Simulation summary

## CuGe64 [R-3m, rhombohedral]
DFT (PBEsol) results
B0: 65 GPa

## BaZn2O3 [Immm]
r2SCAN, with faces that a learned potential relaxed and DFT didn't results
5 nm particle formation energy from slabs optimized with a machine learning potential rather than DFT: -1.920 eV atom⁻¹

## In4Sn3O12 [P-1], neutral In vacancy, In-rich
r2SCAN meta-GGA results
formation enthalpy: 7.78 eV

## Y6Cu2Ag [Immm, orthorhombic]
r2SCAN meta-GGA results
shear modulus of elasticity: 20 GPa
Young's modulus of elasticity: 53 GPa

## chalcopyrite LiInSe2 [I-42d], (110) surface
the study of adsorption in HSE06+D4 (starting from r2SCAN+rVV10's structures) results
energy of adsorption of CO from the D4-corrected HSE06 hybrid functional: -0.37 eV

## MgZnSn2As4 [I-4, tetragonal], (121) surface
r2SCAN+rVV10 results
surface energy per unit area: 0.83 J/m2

## La2SnAs [R-3m, rhombohedral], (10-14) surface
r2SCAN meta-GGA results
remark: on (10−14)
dissociative adsorption barrier of gas-phase H2 (r2SCAN): 0 eV

## Co2HfAl [Fm-3m, cubic]
r2SCAN meta-GGA results
elongation of the Wulff shape: 1
flatness of the crystal's equilibrium form: 1
mean specific surface energy of the Wulff polyhedron: 2.437 J/m2
energy of formation for a particle 5 nanometres in size: -0.287 eV atom⁻¹
equilibrium crystal shape (ECS) sphericity Ψ: 0.94

## Ge3TeSe2 [Cm, monoclinic], (13-1) surface
r2SCAN+D4 results
surface energy per unit area: 0.31 J/m2

## MgB [R-3m, rhombohedral]
r2SCAN+rVV10 results
cell volume per atom: 12.6 Å³/atom

## Ce2Ni2Rh4B [I4/mmm, tetragonal]
r2SCAN meta-GGA results
shear modulus of elasticity: 51 GPa
Young's modulus of elasticity: 139 GPa

## rhombohedral Bi2Te3 [R-3m]
rev-vdW-DF2 results
ρ_calc: 7.62 g/cm³
ΔE vs. competing phases: -55 meV/atom
experiment: density = 7.74 g/cm³ (tellurobismuthite)